Computed values

crystal	space group	method	calculated least direct gap [eV]	calculated band gap with spin-orbit coupling [eV]
C₁₈H₁₀Br₂N₂O₂S	C2/c, monoclinic	hybrid DFT (HSE06)	3.17	3.16
Rb₂SiCl₅F	I4mm, tetragonal	hybrid DFT (HSE06)	5.00	4.99